Calculated properties

BEEF-vdW run on Ti6MoFe in Fmmm finished: theoretical electronic band gap = 0.0 eV